DFT-PBEsol run on NaLiZnSe2 (space group C2/m) finished: bulk modulus B0 = 27 GPa
DFT-r2SCAN run on BaSrSi (space group Pnma) finished: E_form = -0.48 eV/atom
MS0 run on double perovskite Ba2MgMoO6, S(O), 1 out of 24 (remark: doubtful: it includes the strain energy of another functional's geometry) finished: substitution energy E_sub = 4.10 eV
DFT-r2SCAN run on LuPdAl (space group P-62m), (10-10) facet, 12.4 Å slab finished: mean nearest-neighbour distance = 2.699 Å, separation of the film's two opposite outermost atomic planes = 11.05 Å, shortest interatomic contact = 2.580 Å
OFR2 run on Sn5Ge7 (space group Cm), Si substituting for Ge (site 2 of 7), 14.3% Si finished: density of electronic states g(E) within roughly 0.4 eV on either side of the Fermi level = 0.076 states/eV per atom
DFT (LDA) run on AgS2 (space group P2/c), neutral O interstitial, 24-atom cell, S-rich (remark: doubtful: it includes the strain energy of another functional's geometry) finished: formation energy E_f = -1.44 eV
DD-r2SCANH run on Ba2SrSeO6 (space group Fm-3m), S substituting for O, 1 in 24 finished: calculated largest energy gap near the Fermi level = 5.066 eV, calculated energy of the lowest unoccupied state relative to the highest occupied state = 5.066 eV
DFT-PBEsol run on NaTaN2 (space group I-42d), neutral Ta(i), 32-atom supercell, referenced to the pure elements finished: formation energy E_f = 3.51 eV
PBEsol+D3(BJ) run on Ga2AlB3As6 (space group Cm), neutral v(B) (site 3 of 3), 48-atom supercell, referenced to the pure elements (remark: doubtful: it includes the strain energy of another functional's geometry) finished: formation energy E_f = 1.44 eV
r2SCAN+SOC run on Hf2Ta2V3C7 (space group R-3m) finished: density of electronic states g(E) within roughly 0.4 eV on either side of the Fermi level = 0.410 states/eV per atom
DFT-r2SCAN run on CoPt2Cu2 (space group R3m), (11-20) facet, 5.3 Å slab finished: density of electronic states g(E) within roughly 0.2 eV on either side of the Fermi level = 0.524 states/eV per atom, spin polarization near the Fermi level = -32.13 %, largest local magnetic moment (spin contribution) = 2.165 μB
DFT-r2SCAN run on Zr4RhCu3 (space group R-3m) finished: density of electronic states g(E) within roughly 0.4 eV on either side of the Fermi level = 0.830 states/eV per atom
DFT-r2SCAN run on Ca2NiCuSn4 (space group Amm2), (010) facet, 8.7 Å slab finished: surface energy γ = 0.74 J m-2
PET-MAD-S 1.6+D3(BJ) (machine-learned potential) run on ordered MoS0.5Se0.75Te0.75 (space group P1), I(Te) (site 2 of 3), 1 out of 6 finished: substitution energy E_sub = 0.49 eV
HSE12 run on ZrIn2Ga (space group P4/mmm), neutral In(Ga), 32-site supercell finished: density of electronic states g(E) within roughly 0.4 eV on either side of the Fermi level = 0.315 states/eV per atom
Stillinger-Weber (force field) run on ordered Hg0.4Zn0.6Se0.4Te0.6 (space group R3m), (11-20) facet, 8.6 Å slab finished: surface energy γ = 0.65 J m-2
DFT-PBEsol run on chalcopyrite AgGaTe2 finished: lattice parameter a = 6.262 Å, length of lattice vector c = 12.14 Å, crystallographic density Dx = 6.038 g/cm^3, mean nearest-neighbour distance = 2.662 Å, average distance from Ag to its 4 nearest neighbors = 2.731 Å [observed: a = 6.301, c = 11.96 Å (chalcopyrite, 298 K), density = 6.05 g/cm³ (chalcopyrite, X-ray)]
M11-L run on ordered CdSiP1.5As0.5 (space group C2) finished: hole effective mass (harmonic mean over directions) = 0.312 m0
DFT-PBEsol run on ordered Cs1.5K0.5AgAs (space group Pm) finished: V/N = 33.8 Å³/atom
DFT (LDA) run on LaTiO3 (space group C2/m), (001) facet, 17.5 Å slab (remark: doubtful: it includes the strain energy of another functional's geometry) finished: surface energy γ = 1.62 J m-2
DFT (LDA) run on SrCo2Ga2 (space group I4/mmm), (100) facet, 8.3 Å slab finished: workfunction = 3.99 eV
DFT-r2SCAN run on Hf7TiC6N2 (space group Cm) finished: lattice parameter a = 21.21 Å, lattice constant b = 3.245 Å, length of lattice vector c = 5.619 Å
PET-MAD-S 1.6 (machine-learned potential) run on Cu2P (space group P4/nmm) (remark: without LO-TO splitting) finished: highest-frequency Γ mode without LO–TO splitting = 373 1/cm
DFT-PBEsol run on Sr3ZrFe2O9 (space group P-3m1), neutral v(O) (next to 1 Fe and 1 Zr), 45-atom supercell, referenced to the pure elements (remark: doubtful) finished: formation energy E_f = 2.62 eV